Calculated properties

r²SCAN run on Pd2Te (Pnma), interstitial B finished: binding energy of a single interstitial B atom = -0.96 eV, relaxation volume of one B interstitial = 10.9 Å3, change in total cell magnetisation on addition of one boron atom = 0.00 μ_B
r²SCAN run on RbAg3Al2 (No. 63), B_i defect (remark: in a cell of 24 atoms) finished: binding energy of a single interstitial B atom = -2.34 eV, relaxation volume of one B interstitial = 22.9 Å3
r²SCAN run on Co24Pt5 (No. 217), B_i defect finished: binding energy of a single interstitial B atom = 0.00 eV, relaxation volume of one B interstitial = 5.3 Å3, change in total cell magnetisation on addition of one boron atom = -1.24 μ_B
r²SCAN run on Ir3Si2 (P-3m1), interstitial B (remark: sensitive to the k-mesh) finished: binding energy of a single interstitial B atom = -1.51 eV